Crystal	Space group	System	Method	Remark	Result	experimental value
Ga2AuZr	P4/mmm, tetragonal	-	WC	-	N(E) within ~0.2 eV of E_F 0.366 states/eV per atom; average electron speed at the Fermi level 6.350 10⁵ m/s	-
CuCd2GaSe4	I-4	-	r2SCAN	-	lowest zone-center optical phonon frequency (negative if imaginary) 48.44 cm^-1	-
SnAuZr3Hf3	R3, rhombohedral	-	r2SCAN	-	calculated electronic band gap 0.00 eV	-
Si2SeS2	Cc	on the lattice of Ge2SeS2	HSE06	-	calculated electronic band gap 2.78 eV	-
IrZn3	I4/mmm, tetragonal	on the lattice of Zn3Al	HSE06	-	lowest zone-center optical phonon frequency (negative if imaginary) 67.89 cm^-1	-
Mg2LaPt2	I4/mmm	-	r2SCAN+SOC	-	ΔE_f -0.94 eV atom⁻¹	-
AlCoRuHf	F-43m, cubic	-	LDA	-	lowest zone-center optical phonon frequency (negative if imaginary) 205.1 cm^-1	-
C	R-3m	+1.2% uniaxial strain along [0001]	HSE06	-	calculated electronic band gap 0.00 eV	unstrained C (phase not stated): band gap = 5.47 eV (indirect)
L10 FeNi	-	-	vdW-DF2	doubtful	average electron speed at the Fermi level 4.194 10⁵ m/s	-
Nb2CuSb3	P-4m2, tetragonal	+0.75% uniaxial strain along [001]	TM	-	N(E) within ~0.2 eV of E_F 0.609 states/eV per atom; ΔE vs. the undeformed cell 0.517 meV per atom; uniaxial stress (tension positive) 1.397 GPa	-
BaSnF6	Fm-3m	-	HSE06	-	volume 23.7 Å3/atom	-
In2Mg2NaBa	P-3m1, trigonal	on the lattice of BaCaMg2In2	HSE06	-	calculated electronic band gap 0.00 eV	-
Sn3Ge3Se2Te4	Cm, monoclinic	-	HSE06	doubtful: the cell's symmetry or starting geometry may have kept it from a lower structure	calculated smallest direct gap 0.639 eV	-
Be2Cd2MgTe5	I-4m2, tetragonal	-	PBEsol	-	volume 28.8 Å3/atom	-
ZnNa2SiS4	I-4, tetragonal	-	PBEsol	-	lowest zone-center optical phonon frequency (negative if imaginary) 76.55 cm^-1; ε_∞ (isotropic average) 4.544; orientationally averaged refractive index in the long-wavelength limit 2.132; extraordinary minus ordinary refractive index -0.011	-
W3TaCN3	P3m1, trigonal	-	PBEsol	-	lattice parameter along the a axis 3.019 Å; length of lattice vector c 12.27 Å; mass per unit volume 13.48 g/cm^3; avg. NN distance r_NN 1.963 Å	-
Zn2ZrSc	P4/mmm, tetragonal	-	r2SCAN	-	lattice parameter along the a axis 3.288 Å; length of lattice vector c 6.795 Å; mass per unit volume 6.034 g/cm^3; avg. NN distance r_NN 2.866 Å	-
AgRb2Br3Cl	Amm2, orthorhombic	-	HSE06	without LO-TO splitting	highest phonon wavenumber at q = 0 (without LO–TO splitting) 236 cm^-1	-
InK2Br5	C2, monoclinic	-	HSEsol	-	calculated electronic band gap 3.84 eV	-
Nb2TiC2	R-3m, rhombohedral	-	PBEsol	without LO-TO splitting	highest phonon wavenumber at q = 0 (without LO–TO splitting) 658 cm^-1	-
Ir7Ga	Fm-3m	-	PBEsol	-	ΔE_f -0.06 eV atom⁻¹	-
BeRbSb	P-6m2, hexagonal	-	PBEsol	-	B_0 32 GPa	-
KF2	I4/mmm, tetragonal	-	HSE06	-	N(E) within ~0.2 eV of E_F 1.279 states/eV per atom; average electron speed at the Fermi level 1.054 10⁵ m/s	-
PdNbGe	P-6m2, hexagonal	on the lattice of HfPdGe	SCAN+rVV10	-	N(E) within ~0.2 eV of E_F 0.691 states/eV per atom; average electron speed at the Fermi level 3.050 10⁵ m/s	-